Simulation summary

ZrCu5 [F-43m], (100) surface by r2SCAN -> WF 4.62 eV
(0001) trigonal tricobalt tetraselenide surface [No. 164] by r2SCAN+rVV10 -> WF 5.68 eV
(110) tetragonal InRh₂Ta surface [No. 139] by r2SCAN -> WF 4.32 eV
CsLa3SnTe3 [R3m], (11-20) surface by r2SCAN -> WF 3.03 eV
CaPd2As2 [Pccn], (032) surface by r2SCAN -> WF 4.05 eV
Sc2Zr7N10 [C2/m], (151) surface by r2SCAN -> WF 2.33 eV
(0001) hexagonal AlBaPt surface [No. 187] by r2SCAN -> WF 1.77 eV
(001) tetragonal BiOSc₂ surface [No. 129] by r2SCAN -> WF 3.23 eV
Cs3C14 [C2/m], (001) surface by r2SCAN+rVV10 -> WF 2.34 eV
(001) orthorhombic BaIr₃O₆ surface [No. 63] by r2SCAN -> WF 1.48 eV
(102) tetragonal OsTa₂ surface [No. 139] by r2SCAN -> WF 4.09 eV
KTh2Te3 [P-3m1], (01-12) surface by r2SCAN -> WF 2.82 eV
(120) tetragonal SbZr₃ surface [No. 86] by PBEsol -> WF 3.81 eV
(010) orthorhombic GaRu₄Sc₅ surface [No. 65] by r2SCAN -> WF 2.97 eV
(001) tetragonal HfN₃Sc₂ surface [No. 139] by r2SCAN -> WF 1.88 eV
(0001) rhombohedral IrNi₂Pt₂ surface [No. 166] by r2SCAN -> WF 5.11 eV
(101̄1) rhombohedral Al₂Ni₃Si₃ surface [No. 166], no spin by r2SCAN -> WF 4.86 eV
(112) tetragonal Cu₃Li surface [No. 139] by r2SCAN -> WF 4.02 eV
(101̄) monoclinic AgCuO₂ surface [No. 12] by r2SCAN -> WF 5.61 eV
(010) orthorhombic AlTcTi₂ surface [No. 63] by r2SCAN -> WF 4.76 eV
Ga2Ti3O8 [R-3m], (10-14) surface by r2SCAN -> WF 4.86 eV
(100) monoclinic IrLa₄O₇ surface [No. 12] by r2SCAN -> WF 1.36 eV
(231) tetragonal Pt₅Si₄ surface [No. 87] by r2SCAN -> WF 5.05 eV
(110) tetragonal Co₄Fe₄Ti surface [No. 139] by r2SCAN -> WF 4.82 eV